DFT results

Task: estimate the DFT-HSE06 result for the P_O defect (next to 2 Ta) in pyrochlore Ca₂O₇Ta₂ (1 in 28).
Answer: substitutional energy 8.32 eV

Task: estimate the DFT-PBEsol result for Fe substituting for Cu in CoPtPdCu in P4mm (1 in 8).
Answer: substitutional energy 0.08 eV

Task: estimate the optB88-vdW result for the In_Mg defect (site 2 of 3) in Mg₇Sb in #187 (1 in 42) (remark: doubtful: it includes the strain energy of another functional's geometry).
Answer: substitutional energy -0.31 eV

Q: What does DFT-r2SCAN give for the Ag_Ti defect (site 2 of 3) in Al₂C₂Ti₃W in #156 (1 in 12)?
A: The substitutional energy is 4.12 eV.

Task: estimate the PET-OMat-S (machine-learned potential) result for the Sn_Si defect (site 2 of 4) in Ge₃Si₂ in #44 (1 in 20).
Answer: substitutional energy 0.27 eV

Task: estimate the SevenNet-l3i5 (machine-learned potential) result for the Ge_Al defect (site 4 of 4) in Al₄As₇Ga₄Sb in #8 (1 in 8).
Answer: substitutional energy 1.20 eV

Task: estimate the DFT-r2SCAN result for the Pt_Ru defect in LaRu₄Y in #216 (1 in 16).
Answer: substitutional energy -1.81 eV

Q: What does r2SCAN+SOC give for the Pt_Pd defect (site 1 of 4) in Ag₂NbPd₉ in #123 (1 in 18) (remark: doubtful: it includes the strain energy of another functional's geometry)?
A: The substitutional energy is -0.35 eV.

Q: What does DFT (LDA) give for the Cu_Ge defect in GeS₇Sb₄ in #164 (1 in 4) (remark: doubtful: it includes the strain energy of another functional's geometry)?
A: The substitutional energy is 0.85 eV.

Task: estimate the TM result for P substituting for S in Ti3AgS6 in P-31c (1 in 24) (remark: doubtful: it includes the strain energy of another functional's geometry).
Answer: substitutional energy 1.58 eV

Q: What does LAK give for the Pb_Si defect in low quartz (O₂Si) (1 in 9) (remark: doubtful: it includes the strain energy of another functional's geometry)?
A: The substitutional energy is 7.94 eV.

Task: estimate the vdW-DF2 result for Zr substituting for Sc (next to 5 Cl and 1 Co) in Sc7CoCl12 in R-3 (1 in 14) (remark: doubtful: it includes the strain energy of another functional's geometry).
Answer: substitutional energy 0.95 eV

Q: What does HSE06+D3(BJ) give for the Sb_S defect (next to 3 Nb) in NbPtS₄ in #164 (1 in 16) (remark: doubtful)?
A: The substitutional energy is 1.98 eV.

Q: What does MACE-MPA-0 (machine-learned potential) give for the Ga_In defect (6-fold site) in In₄LaPd in #11 (1 in 16)?
A: The substitutional energy is 0.13 eV.

Q: What does r2SCAN+SOC give for the Hg_Ga defect (4-fold site) in AgAl₄Ca₂Ga₃ in #21 (1 in 9)?
A: The substitutional energy is 0.17 eV.

Q: What does AM05 give for the Se_P defect in AsGa₆N₃P₂ in #21 (1 in 4) (remark: doubtful: it includes the strain energy of another functional's geometry)?
A: The substitutional energy is 0.58 eV.

Task: estimate the DFT-r2SCAN result for the Se_Te defect in AuPt₂Te₃ in #164 (1 in 18).
Answer: substitutional energy -0.08 eV

Task: estimate the DFT-HSE06 result for the Ni_Rh defect in Ba₂Ge₂RhRu in #115 (1 in 4) (remark: doubtful: it relaxed to a cell whose proportions differ from the given one's by over 8%).
Answer: substitutional energy 1.15 eV

Task: estimate the r2SCAN+SOC result for the Mo_W defect in CuNb₄RuW₂ in #166 (1 in 8) (remark: doubtful: it includes the strain energy of another functional's geometry).
Answer: substitutional energy -0.32 eV

Task: estimate the DFT-HSE06 result for the Sn_Al defect (site 2 of 4) in Al₄As₅In₂Sb in #156 (1 in 16) (remark: doubtful: it includes the strain energy of another functional's geometry).
Answer: substitutional energy 1.71 eV

Q: What does SevenNet-0 (machine-learned potential) give for Ga substituting for Ge in GeSiO4 in I-4 (1 in 5)?
A: The substitutional energy is 1.37 eV.

Q: What does DFT-r2SCAN give for the Sb_N defect (site 6 of 8) in N₂ScY in #25 (1 in 16)?
A: The substitutional energy is 7.72 eV.

Task: estimate the r2SCAN+SOC result for the Ge_As defect (site 2 of 3) in AlAs₃Ga₄P₂ in #44 (1 in 15) (remark: doubtful: it includes the strain energy of another functional's geometry).
Answer: substitutional energy 1.86 eV

Q: What does DFT-r2SCAN give for In substituting for Zn in Hf3ZnO in Cmcm (1 in 6)?
A: The substitutional energy is 0.45 eV.

Q: What does r2SCAN+rVV10 give for Co substituting for Ag in AgNCO in R-3 (1 in 6)?
A: The substitutional energy is 0.07 eV.

Task: estimate the DFT-r2SCAN result for the Ag_Hg defect in F₆GeHg in #148 (1 in 4).
Answer: substitutional energy 1.36 eV

Q: What does rev-vdW-DF2 give for the W_Sc defect in ClHSc in #166 (1 in 8) (remark: doubtful: it includes the strain energy of another functional's geometry)?
A: The substitutional energy is 5.44 eV.

Task: estimate the DFT-r2SCAN result for the Pb_Sn defect (3-fold site) in SSnTe in #160 (1 in 8).
Answer: substitutional energy 0.40 eV

Q: What does SevenNet-0+D3(BJ) (machine-learned potential) give for the Zn_Al defect (site 2 of 2) in defect chalcopyrite Al₂CdS₄ in #82 (1 in 10)?
A: The substitutional energy is 1.76 eV.

Q: What does PET-OMAD-S (machine-learned potential) give for Ta substituting for Zr (site 1 of 2) in Zr2Pt2Se7Te in P3m1 (1 in 6) (remark: doubtful: it includes the strain energy of another functional's geometry)?
A: The substitutional energy is 2.01 eV.

Q: What does optPBE-vdW give for the Bi_Sn defect in HfS₄Sn in #12 (1 in 6) (remark: doubtful: it includes the strain energy of another functional's geometry)?
A: The substitutional energy is 0.76 eV.

Q: What does optB86b-vdW give for the Ti_Sc defect in Al₈CoSc₂ in #123 (1 in 8) (remark: doubtful: it includes the strain energy of another functional's geometry)?
A: The substitutional energy is 0.43 eV.